Computed values

crystal & symmetry & theory & calculated direct band gap [eV] & calculated electronic band gap E$_g$ with SOC included [eV] \\
\hline
PdGeSeS2 & C2/m & HSE06 & 2.25 & 2.02 \\